tetragonal TaNbRh₆ in P4/mmm
functional: MACE-MPA-0 (machine-learned potential)
energy of mixing from TaRh3 and NbRh3 in the Pm-3m structure: -2.308 meV/atom